Simulation summary

SiI* dissociation to I* + Si* over Si-terminated NiSi2(111) / r2SCAN+rVV10//rev-vdW-DF2 (remark: the same calculation in rev-vdW-DF2 missed its lab check; the saddle is mainly another motion than the bond's breaking) / activation barrier from the adsorbed reactant 0.45 eV